Computed values

Q: What does r²SCAN give for triclinic InLi2RbBr4Cl2 (No. 2)?
A: The ε(0) is 7.

Q: What does r²SCAN give for tetragonal NaLi$_3$Te$_2$ (P$\bar{4}$m2)?
A: The atomic volume is 25 Å^3/atom.

Task: estimate the r²SCAN result for monoclinic Hg$_2$Ag$_3$ (C2/m) (lattice parameters set to Au$_2$Ag$_3$ values).
Answer: wavenumber of the lowest-lying optical phonon at the Brillouin zone centre (negative if imaginary) 75.44 cm^-1

Task: estimate the PBEsol result for hexagonal BaMgCd (P$\bar{6}$m2).
Answer: direction-averaged ρλ 18.37 10⁻¹⁶ Ω m², resistivity–mean free path product in the basal plane 15.73 10⁻¹⁶ Ω m², bulk resistivity × MFP, c direction 27.63 10⁻¹⁶ Ω m², Poisson's ratio (Hill) 0.282, isotropic aggregate V$_P$ 2.748 km/s and aggregate shear-wave velocity V$_S$ 1.514 km/s

Task: estimate the PBEsol result for cubic Ni$_7$Ge (Fm$\bar{3}$m) (biaxially strained by +3.6% in the (001) plane).
Answer: computed band gap 0.0 eV

Task: estimate the PBEsol result for cubic Pt$_2$CuLi (Fm$\bar{3}$m).
Answer: atomic volume 13 Å^3/atom

Task: estimate the HSE06 result for cubic Pb$_2$AlNbO$_6$ (Fm$\bar{3}$m).
Answer: computed band gap 3.7 eV

Task: estimate the LDA result for orthorhombic K$_2$Li$_2$TiTe$_4$ (C222).
Answer: E$_f$ -1.0 eV atom⁻¹